Calculated properties

AuInSn [Cm], under biaxial strain of +3% in the (001) plane / DFT (LDA) / largest Au–ligand distance in the first coordination shell: 2.926 Å / lattice strain perpendicular to the (001) planes: -3.352 %